DFT-r2SCAN gives AgCuIn₄ [C2/m] a ⟨d⟩ from the In site to its 12 NNs of 3.219 Å.

DFT-r2SCAN gives Ag₇AuIn₂Sb [Cm] a ⟨d⟩ from the In site to its 12 NNs of 2.998 Å.